PBEsol+SOC gives Sc5CoGa4 (P4/mmm, tetragonal) (-1% biaxial strain in the (001) plane) a magnetic moment of 0.1 μB per atom. LDA predicts that TiMoGe2Si2 (F222, orthorhombic) has a mean density of states in a window of roughly ±0.2 eV centred on EF of 0.415 states/eV per atom. MACE-MPA-0 (machine-learned potential) predicts that YPtSiGe (C2/m, monoclinic) has an atomic volume of 19 Å³ per atom. PBEsol gives Fr8HfZrTe8 (Amm2, orthorhombic) a formation enthalpy of -1.0 eV/atom. PET-MAD-S 1.6 (machine-learned potential) predicts that AsBi3Se2Te4 (Imm2, orthorhombic) (remark: without LO-TO splitting) has a highest-frequency Γ mode without LO–TO splitting of 174 cm-1. AM05 predicts that VNbTaO6 (P42nm, tetragonal) (spins alternating (001) planes) has a magnetic moment of 0.0 μB per atom. r2SCAN gives In2Cu3SnSb3 (Cm, monoclinic) (+1.5% uniaxial strain along [010]) a unit-cell parameter a of 14.68 Å, a lattice parameter b of 4.545 Å, a cell length c of 6.495 Å, a ρ_calc of 7.448 g/cm³, a nearest-neighbor distance averaged over all atoms of 2.734 Å and a shortest Cu nearest-neighbour distance of 2.707 Å. vdW-DF predicts that CAsF5N2OS2 (P21/c) (remark: doubtful) has an average electron effective mass of 5.44 m_0. PBEsol gives ordered Nb3In0.5Ga0.5 (Pm-3, cubic) (+2.4% uniaxial strain along [111]) a uniaxial stress σ (positive in tension) of 2.159 GPa. r²SCAN+rVV10 gives NiAg3O6 (Cmmm, orthorhombic) a formation enthalpy of -0.2 eV/atom. PBEsol gives MgZn4SSe4 (R3m) (+1.5% biaxial strain in the (10-10) plane, other dimensions held) a calculated VBM–CBM gap of 1.2 eV. HSE06 predicts that Lu6O3N2 (C2/m, monoclinic) has a mean density of states in a window of roughly ±0.4 eV centred on EF of 0.287 states/eV per atom.